With DFT-PBEsol, we obtain for La3AlC (space group Pm-3m) a volume of 27.0 Å3/atom.
With rSCAN, we obtain for BaSrMg (space group F-43m) a volume of 53.5 Å3/atom.